Calculated properties

We ran PBEsol on the (11-20) surface of Pb4SnSe5 (R-3m, No. 166) (8.6 Å film) and found that its nearest-neighbor distance averaged over all atoms is 2.826 Å, its slab thickness between the outermost nuclei is 6.343 Å and its minimum nearest-neighbour distance is 2.750 Å.

We ran PBE+D3(BJ) on a freestanding sheet of AsSbSeTe2 (R3m, No. 160) (3 layers) and found that its nearest-neighbor distance averaged over all atoms is 2.883 Å, its thickness d from the bottommost to the topmost atom is 26.08 Å and its mean spacing of neighbouring layers is 9.635 Å.